Calculated properties

orthorhombic hafnium oxide [Pca21], substitutional F impurity at the O site next to a substitutional N impurity at the O site, charge -1, spin 1/2, on the O site with 3 Hf at a mean 2.10 Å and the O site with 4 Hf at a mean 2.18 Å, about C1 symmetry, nucleus: F with 3 Hf at 2.15 to 2.31 Å, part of the defect, 2.15 Å from the atom with the most spin
functional: HSE
remark: this charge is never the stable one; the electron may be partly the host's own; in a test radical the isotropic part was over 25% off the all-electron value
¹⁹F hyperfine A-tensor eigenvalue with the smallest absolute value: 6.18 MHz
middle-magnitude ¹⁹F HFC tensor principal component: -7.20 MHz
principal fluorine-19 hyperfine coupling of greatest magnitude: -8.90 MHz
core-electron contribution A_1c to the ¹⁹F Fermi contact term: -0.87 MHz

monoclinic ZrO2 [P21/c], Cl on O's site next to F on O's site, charge -1, spin 1/2, on the O site with 3 Zr at a mean 2.09 Å and the O site with 3 Zr at a mean 2.09 Å, about C1 symmetry, nucleus: F with 3 Zr at 2.16 to 2.35 Å, part of the defect, 4.63 Å from the atom with the most spin
functional: HSE
remark: this charge is never the stable one; in a test radical the isotropic part was over 25% off the all-electron value
¹⁹F hyperfine A-tensor eigenvalue with the smallest absolute value: 2.08 MHz
middle-magnitude ¹⁹F HFC tensor principal component: 2.24 MHz
principal fluorine-19 hyperfine coupling of greatest magnitude: 6.56 MHz
core-electron contribution A_1c to the ¹⁹F Fermi contact term: -0.69 MHz